- TlPbMnCl6 in P1: r²SCAN+U+rVV10 magnitude of the Mn quadrupole coupling constant 15.1 MHz, frequency of the uppermost Mn NQR line 4.45 MHz